At the PET-MAD-S 1.6 (machine-learned potential) level, wurtzite ZnO [P63mc, No. 186] shows a G_Hill of 41.11 GPa, a Hill-averaged Young's modulus of 112.9 GPa, a single-crystal elastic constant C11 of 206.8 GPa, a single-crystal elastic constant C12 of 129.0 GPa, a single-crystal elastic constant C13 of 111.0 GPa and a single-crystal elastic constant C33 of 219.3 GPa. Measurements on it find a shear modulus of 46 GPa (wurtzite, single crystal, average computed from measured stiffnesses), a Young's modulus of 123 GPa (298 K, isotropic average from single-crystal elastic constants), a C11 of 207 GPa (wurtzite, 298 K), a C12 of 117.7 GPa (300 K), a C13 of 101.3 GPa (hexagonal, single crystal, 293 K, ultrasonic) and a C33 of 209.5 GPa (hexagonal).